compound; case; method; remark; infrared intensity per cell for polarization perpendicular to the surface [km/mol]
(OH + H)/Si(100)-(2×1) with one pair on every dimer and all pairs oriented alike along the row; band of the symmetric Mo-O stretch of O bonded to Mo (one mode per cell) at the reacting site after the step O-H* + MoO2Cl2 → O-MoO2Cl* + HCl, computational cell 1.2 nm² in area; rev-vdW-DF2; "not checked against measurements; the product may have lower forms"; 5.9
bare α-quartz SiO2(0001), closed by siloxane bridges; "band of the C-H stretch of CH2 bonded to C and N (the higher in wavenumber of 2 such; one mode per cell) at the reacting site after the step Hf(NEtMe)4 → Hf(NEtMe)3* + NEtMe*, computational cell 1.4 nm² in area"; r²SCAN+rVV10; "not checked against measurements; the product may have lower forms"; 13